DFT results

- Cs2Pb2Te3 in C2/c, #15: r2SCAN+rVV10 density 5.89 g/cm³, decomposition energy ΔEd (compound minus competing phases) 4 meV/atom, cohesion energy 3.00 eV per atom
- Ca3Mg7Pd4 in C2/m, #12: r2SCAN+rVV10 density 3.92 g/cm³, decomposition energy ΔEd (compound minus competing phases) 28 meV/atom, cohesion energy 3.11 eV per atom, density of states at the Fermi level 0.43 per eV per atom
- Ni3RuSi4 in R3, #146: DFT-r2SCAN density 7.02 g/cm³, decomposition energy ΔEd (compound minus competing phases) 35 meV/atom, cohesion energy 5.36 eV per atom, density of states at the Fermi level 0.32 per eV per atom
- Mn6AgGeN2 in P4/mmm, #123: DFT-r2SCAN density 6.89 g/cm³, decomposition energy ΔEd (compound minus competing phases) 7 meV/atom, cohesion energy 3.92 eV per atom, density of states at the Fermi level 0.43 per eV per atom
- LiCa2Pd3 in R-3m, #166: DFT-r2SCAN density 6.04 g/cm³, decomposition energy ΔEd (compound minus competing phases) -10 meV/atom, cohesion energy 3.65 eV per atom, density of states at the Fermi level 0.38 per eV per atom
- Zr2AuIn in P4/mmm, #123: DFT-r2SCAN density 9.91 g/cm³, decomposition energy ΔEd (compound minus competing phases) 23 meV/atom, cohesion energy 4.79 eV per atom, density of states at the Fermi level 0.73 per eV per atom
- X2-lutetium oxyorthosilicate in C2/c, #15: DFT-r2SCAN density 7.42 g/cm³, decomposition energy ΔEd (compound minus competing phases) -10 meV/atom, cohesion energy 7.06 eV per atom; vs measured: density = 7.4 g/cm³
- ZnMo2O4 in Fd-3m, #227: r2SCAN+U density 6.34 g/cm³, decomposition energy ΔEd (compound minus competing phases) -16 meV/atom
- Be7ZnSn8As16 in I-4, #82: r2SCANh density 5.26 g/cm³, decomposition energy ΔEd (compound minus competing phases) 4 meV/atom
- HfTiAs in I4/mmm, #139: DFT-r2SCAN density 9.67 g/cm³, decomposition energy ΔEd (compound minus competing phases) 6 meV/atom, cohesion energy 5.63 eV per atom, density of states at the Fermi level 0.44 per eV per atom
- epsilon-AuSn2: DFT-r2SCAN density 9.75 g/cm³, decomposition energy ΔEd (compound minus competing phases) 8 meV/atom, cohesion energy 3.40 eV per atom, density of states at the Fermi level 0.32 per eV per atom; vs measured: density = 10.168 g/cm³ (296.9 K, specific gravity of alloy at this composition)
- orthorhombic germanium monoselenide: vdW-DF-cx density 5.61 g/cm³, decomposition energy ΔEd (compound minus competing phases) 7 meV/atom; vs measured: density = 5.6 g/cm³ (orthorhombic, 298 K)
- LuVO3 perovskite: DFT-r2SCAN density 8.36 g/cm³, decomposition energy ΔEd (compound minus competing phases) -13 meV/atom, cohesion energy 6.77 eV per atom
- orthorhombic bismuth manganite: DFT-r2SCAN density 8.73 g/cm³, decomposition energy ΔEd (compound minus competing phases) 47 meV/atom, cohesion energy 4.47 eV per atom, density of states at the Fermi level 0.14 per eV per atom; vs measured: BiMnO3 (perovskite): density = 8.43 g/cm³ (from unit-cell volume)
- Cu3AsSe4 in I-42m, #121: DFT-r2SCAN density 5.64 g/cm³, decomposition energy ΔEd (compound minus competing phases) -17 meV/atom, cohesion energy 3.28 eV per atom, density of states at the Fermi level 0.23 per eV per atom; vs measured: density = 5.61 g/cm³
- CuZn2InSe4 in I-42m: DFT-r2SCAN density 5.49 g/cm³, decomposition energy ΔEd (compound minus competing phases) 5 meV/atom, cohesion energy 3.12 eV per atom
- α-BaSn(PO4)2: DFT-r2SCAN density 4.34 g/cm³, decomposition energy ΔEd (compound minus competing phases) -29 meV/atom, cohesion energy 5.49 eV per atom; vs measured: density = 4.369 g/cm³ (single crystal, 298 K, X-ray density, single-crystal X-ray diffraction)
- La2Ni2Te in P-6m2, #187: r2SCAN+rVV10 density 6.97 g/cm³, decomposition energy ΔEd (compound minus competing phases) 55 meV/atom, cohesion energy 5.00 eV per atom, density of states at the Fermi level 0.96 per eV per atom
- Y2Ta3Ge4 in Pnma, #62: DFT-r2SCAN density 10.00 g/cm³, decomposition energy ΔEd (compound minus competing phases) -51 meV/atom, cohesion energy 6.01 eV per atom, density of states at the Fermi level 0.29 per eV per atom
- Nb2Fe3Ir in P63/mmc, #194: DFT-r2SCAN density 10.57 g/cm³, decomposition energy ΔEd (compound minus competing phases) 54 meV/atom, cohesion energy 5.87 eV per atom, density of states at the Fermi level 0.87 per eV per atom
- ZnP4O11 in P-1: DFT-r2SCAN density 3.05 g/cm³, decomposition energy ΔEd (compound minus competing phases) -3 meV/atom, cohesion energy 5.07 eV per atom
- Sn15CH64 in P1, #1: rev-vdW-DF2 density 2.44 g/cm³, decomposition energy ΔEd (compound minus competing phases) 260 meV/atom
- ordered Mg0.5Cd0.5Po in R3m, #160: r2SCAN+rVV10 density 6.22 g/cm³, decomposition energy ΔEd (compound minus competing phases) 4 meV/atom, cohesion energy 2.52 eV per atom
- Cu2MgO3 in Pmmn, #59: r2SCAN+U density 5.57 g/cm³, decomposition energy ΔEd (compound minus competing phases) 19 meV/atom